Calculated properties

Compound, Space group, System, Functional, Remark, Result
Ag₅Cu₄, No. 139, -, HSE, -, DOS within ~0.2 eV of EF 0.233 states/eV per atom
RuNiAgAl₂, No. 107, +0.75% biaxial strain in the (001) plane, GGA-PBEsol, -, phonon-limited basal-plane resistivity at 300 K 9.818 micro-ohm cm; phonon contribution to the c-axis resistivity at 300 K 12.51 micro-ohm cm; EPC constant λ 0.212; average distance an electron travels between collisions at 300 K 11.92 nm
NbAuLi, Cmme, -, PET-OMat-S (machine-learned potential), without LO-TO splitting, top zone-centre optical mode 347 cm-1
LaThN₂I, No. 11, at 3 GPa, HSE, -, lowest Γ-point phonon frequency excluding acoustic modes (imaginary reported as negative) 43.20 cm-1
CaPbF₆, No. 225, at 6 GPa, r²SCAN, -, lowest Γ-point phonon frequency excluding acoustic modes (imaginary reported as negative) -97.21 cm-1; mean high-frequency relative permittivity 2.005; static refractive index n(0) averaged over directions 1.416; double refraction (ne − no) 0.000
YRu₂GeSi, No. 107, +3% biaxial strain in the (001) plane, r²SCAN+SOC, -, E_strain 27.68 meV/atom; average in-plane stress (tensile positive) 8.464 GPa
CaB2Se4, Cccm, on the lattice of CaB2S4, HISS+SOC, -, calculated smallest valence-to-conduction band gap at the same k-point 2.352 eV
AuAlSSe, Pm, -, DFT-LDA, doubtful: it includes the strain energy of another functional's geometry, ΔEf -0.37 eV/atom
Pb₄CdSnTe₆, No. 164, -, N12, -, ΔEf -0.28 eV/atom
LiMgLaPd₂, No. 22, -, SOGGA, -, mean atomic volume 19.6 A^3/atom
SrLa₂HfO₆, No. 146, -, MACE-MPA-0 (machine-learned potential), -, mean atomic volume 16.3 A^3/atom
KMgRhCl₆, No. 149, -, GW (G0W0@HSE06), -, calculated energy gap 4.97 eV